- KAgB2H8 in P3m1: PET-MAD-S 1.6 (machine-learned potential) (remark: without LO-TO splitting) highest optical phonon frequency at Γ 2530 cm-1
- ordered CuIn0.5Ga0.5O2 in P2/m, -3% [100] uniaxial strain: LDA (remark: without LO-TO splitting) highest optical phonon frequency at Γ 709 cm-1
- MoS2, sheet, -1.6% uniaxial strain in its plane, at right angles to a shortest lattice vector: SevenNet-l3i5 (machine-learned potential) (remark: without LO-TO splitting) highest optical phonon frequency at Γ 470 cm-1
- GaAlNAs in P3m1, biaxial ε_∥ = +2%, (0001) plane: PBEsol (remark: without LO-TO splitting) highest optical phonon frequency at Γ 659 cm-1